First-principles data

The band of the antisymmetric Si-C stretch of CH3 bonded to Si (mixed with the skeletal bend at Si bonded to two C, Cl and O; one mode per cell) at the reacting site after the step O-H* + SiMe3Cl → O-SiMe2Cl* + CH4 on amorphous SiO₂ slab bearing 4.1 OH per square nanometer of surface (1.5 nm² surface cell) was studied in DFT (PBEsol) (remark: such values missed their lab check in r2SCAN+rVV10; one small patch, and a learned potential made the glass; the product may have lower forms), where its harmonic wavenumber equals 798 cm-1.
Within DFT (PBEsol), the band of the twist of SiH2 bonded to two O (one mode per cell) at the reacting site after the step O-SiH3* + H2O → O-SiH2(OH)* + H2 (earlier: SiH3(NiPr2) binds at O-H and loses NiPr2 as HNiPr2) on amorphous InGaZnO4 with 6.9 OH per nm² (1.2 nm² cell) (remark: such values missed their lab check in r2SCAN+rVV10; one small patch, and a learned potential made the glass; the product may have lower forms) is found to have a harmonic wavenumber of 696 cm-1.
A gain peak (mostly the B-H stretch of BH3 bonded to Si; the lower in wavenumber of 2 such) in the infrared difference spectrum (after less before, reacting groups only, field normal to the surface, 20 cm-1 line width) of the step B2H6(g) → BH3* + BH3(g) (at two neighbouring top atoms (bare Si and bare Si)) on otherwise H-terminated Si(111) (1.2 nm² surface cell) was studied in r2SCAN+rVV10 (remark: the product may have lower forms), where its harmonic wavenumber equals 2235 cm-1.
The band of the C-H stretch of CH3 bonded to N (the 3rd highest in wavenumber of 3 such; one mode per cell) at the reacting site after the step Hf(NMe2)4 → Hf(NMe2)3* + NMe2* on bare Ge(100), with buckled dimers (p(2×2)) (1.3 nm² cell) was studied in rev-vdW-DF2 (remark: the product may have lower forms), where its harmonic wavenumber equals 2773 cm-1.
Within r2SCAN+rVV10, the band of the bend of CH bonded to two C and two Ru (one mode per cell) at the reacting site after the step RuCp2 → C10H9Ru* + H* (RuCp2 dissociates at a C-H bond of a ring) on Ru(0001) with a (2×2) O adlayer at quarter-monolayer coverage in hcp hollows (1.0 nm² surface cell) (remark: such values missed their lab check in r2SCAN+rVV10; the product may have lower forms) is found to have a harmonic wavenumber of 741 cm-1.
C on O's site next to Ti on Hf's site in HfO2 (space group Pca21) (charge +2, at a 3-fold site of O, C1 symmetry, local vibrational mode: the only one) was studied in RPBE at r2SCAN's lattice (remark: its lab check passed, but had no case like this), where its harmonic wavenumber equals 940 cm-1.